Q: What does linear response in r2SCAN give for BaZnSn3 (space group I4mm)?
A: The electron-phonon coupling λ in r2SCAN is 0.58.